Calculated properties

With r²SCAN, for the best-conducting or the mean polarisation, we obtain for Ga3Zn2Sc (space group P-3m1, no. 164) a lowest plasmon energy (best-conducting or mean polarization) of 14.15 eV.
Calculations on PbHgSr (space group P6_3/mmc, no. 194) with r²SCAN, for the best-conducting or the mean polarisation (remark: above a zero of ε1 at 0.37 eV that is too damped to count) yield a lowest plasmon energy (best-conducting or mean polarization) of 9.89 eV.
Calculations on NbTe4 (space group P4/mcc, no. 124) (wavelength: 633, thickness: 10) with r²SCAN, for the best-conducting or the mean polarisation yield a lowest plasmon energy (best-conducting or mean polarization) of 0.78 eV.
Calculations on La2TeI2 (space group R-3m, no. 166) with r²SCAN, for the best-conducting or the mean polarisation (remark: above a zero of ε1 at 1.49 eV that is too damped to count) yield a lowest plasmon energy (best-conducting or mean polarization) of 10.55 eV.
Calculations on Mo3Si4 (space group I4/mmm, no. 139) with r²SCAN, for the best-conducting or the mean polarisation (remark: above a zero of ε1 at 0.67 eV that is too damped to count) yield a lowest plasmon energy (best-conducting or mean polarization) of 22.57 eV.
Calculations on Ca2Tl5Sb (space group P4/mmm) with r²SCAN, for the best-conducting or the mean polarisation yield a lowest plasmon energy (best-conducting or mean polarization) of 10.81 eV.
With r²SCAN, for the best-conducting or the mean polarisation, we obtain for Mo2NbIn3S6 (space group P-62m, no. 189) a lowest plasmon energy (best-conducting or mean polarization) of 8.94 eV.
With r²SCAN, for the best-conducting or the mean polarisation, we obtain for PbPd4As3 (space group Imm2, no. 44) (remark: above a zero of ε1 at 8.96 eV that is too damped to count) a lowest plasmon energy (best-conducting or mean polarization) of 16.67 eV.
With r²SCAN, for the best-conducting or the mean polarisation, we obtain for Cu14ZnB22O33 (space group Cm) (wavelength: 633, thickness: 10) a lowest plasmon energy (best-conducting or mean polarization) of 2.43 eV.
Calculations on NiMoP2 (space group P6_3/mmc, no. 194) with r²SCAN, for the best-conducting or the mean polarisation (remark: above a zero of ε1 at 0.56 eV that is too damped to count) yield a lowest plasmon energy (best-conducting or mean polarization) of 21.95 eV.
Calculations on Be4Na3As4 (space group P-6m2, no. 187) (wavelength: 1550, thickness: 10) with PBE, for the best-conducting or the mean polarisation yield a lowest plasmon energy (best-conducting or mean polarization) of 1.16 eV.
With PBEsol, for the best-conducting or the mean polarisation, we obtain for Ga2PdMg6 (space group P-62m, no. 189) (wavelength: 300, thickness: 10) a lowest plasmon energy (best-conducting or mean polarization) of 12.05 eV.